Simulation summary

Within DFT-HSE06, N on O's site next to Si on La's site in hexagonal La2O3 in P-3m1 (charge +3, spin 1/2, on the O site with 4 La at a mean 2.39 Å, about C1 symmetry, nucleus: La with 6 O at 2.30 to 2.71 Å and 1 N at 2.71 Å, 2.71 Å from the atom with the most spin) (remark: the isotropic part lacks core polarization) is found to have an isotropic HFCC for lanthanum-139 of -9.40 MHz and an anisotropic ¹³⁹La hyperfine coupling constant b (A∥ = a + 2b) of 2.79 MHz.